DFT results

rMS-RPBEl gives ZrSn$_{2}$S$_{3}$Se$_{3}$ in P3m1 (remark: doubtful: it includes the strain energy of another functional's geometry) a formation enthalpy of -0.67 eV/atom.

DFT (PBEsol) gives S1 Se4 Sr6 Te1 in C2/m (remark: without LO-TO splitting) an ω$_{max}$(Γ) of 209 cm^-1.